We ran r2SCAN+rVV10 on a surface N atom (bonded to 3 Ga, and to Si of the adsorbate; level with the adsorbate-free surface's top heavy atom) beside reacted SiH4 (split into SiH3 (on N) and H (on Ga)) on pristine GaN(10-10) (adsorption density 1.01 nm⁻²) (remark: other products may be lower) and found that its min. N-Ga bond distance is 1.97 Å, its largest bond length d(N–Ga) is 2.03 Å and its length of the N-Si bond to the adsorbed species is 1.73 Å.